{"compound": "cubic CsBr(110)/α-Mg3Sb2(10-11)", "method": "r²SCAN+rVV10", "ideal work of separation (W_sep) [J/m2]": 0.358, "shortest distance across the interface [Å]": 2.61, "interface dipole [eV]": -0.802}
{"compound": "Au(111) on ZrO2(111) (baddeleyite structure)", "method": "r²SCAN+rVV10 with HSE06 band edges", "n-type Schottky barrier [eV]": 1.98, "expt.": "Au on ZrO2: Schottky barrier for electrons = 3.5 eV (ALD film on (100) Si, internal photoemission)"}